Calculated properties

## hexagonal titanium diboride [P6/mmm], vacancy-assisted W migration, on the Ti sublattice, in a pair with one Ti vacancy
optB86b-vdW on r²SCAN geometries results
remark: not checked against measurements; activation energies built on it missed their lab check
migration barrier (within the (001) plane): 7.60 eV
upper bound on the migration barrier (in all three dimensions): 9.95 eV
top of the highest hop in which the guest moves (above the lowest guest-vacancy pair): 7.60 eV

## zinc-blende gallium arsenide [F-43m], N_As–Si_Ga center, charge -1, atom: Si with 1 N at 1.72 Å, 1 Ga at 2.48 Å and 2 As at 2.57 Å, part of the defect
PBEsol ΔSCF on r²SCAN geometries results
remark: such values missed their lab check; one k-point can split like atoms by about 0.3 eV; the frozen core may make Si's shifts 10 to 20% too large; less sure, as charge may have moved towards the hole
core-level Si 2p binding-energy shift (relative to Si on Ga's site at charge +1): -0.87 eV